Computed values

formula; space group; case; functional; remark; result
trigonal BeZn2SSe2 (11-20) surface; P3m1; 5.7 Å film; PBEsol+D3(BJ); -; ionization potential 5.93 eV
monoclinic YAl4GaN6; C2; -; r²SCAN; doubtful; mean electron effective mass 0.49 electron masses